Calculated properties

DFT-PBEsol gives Ti2Si3C5 (space group P3m1) a lowest optical phonon frequency at Γ (imaginary shown as negative) of 73.74 1/cm.